{"formula": "Th2CBr2", "sg": "R-3m, rhombohedral", "xc": "r2SCAN+rVV10, from the optical spectrum", "Drude plasma frequency [eV]": 1.68}